When neutral interstitial Ga in Ca2ZnGa3Al4 (space group #115) (vs. pure elements, 30 atoms/cell) is calculated with r²SCAN, the formation energy is 2.3 eV.

When Ca8Pd5AuZn2 (space group #42) is calculated with r²SCAN, the formation energy is -0.6 eV/atom.